Calculated properties

Mo-site Ta paired with a neighbouring S vacancy in free-standing ML 2H-MoS₂ by hybrid DFT (HSE06) (remark: such sites, shapes and spins missed their lab check) -> minimum Ta–S distance for defect charge -1 2.41 Å, net Bader charge of Ta in the -1 charge state 1.73 e